First-principles data

Zr₃NiN (space group Cmcm) by DFT (PBEsol) -> bulk modulus 169 GPa
TaAu2 (space group P6/mmm) by PET-OMAD-S (machine-learned potential) -> bulk modulus 213 GPa
Sc2SeS (space group R-3m) by PET-OMat-S (machine-learned potential) -> bulk modulus 87 GPa
ZrNi₆Si₄ (space group P6̄m2) by DFT (PBEsol) -> bulk modulus 206 GPa
ZrTa2MoSi2 (space group Cm) by DFT (PBEsol) -> bulk modulus 204 GPa
YScCu (space group P4/nmm) by DFT (PBEsol) -> bulk modulus 67 GPa
SrMn2H6 (space group P6/mmm) by HSE06 hybrid DFT -> bulk modulus 49 GPa
Ba3MgO4 (space group R-3c) by DFT (PBEsol) -> bulk modulus 77 GPa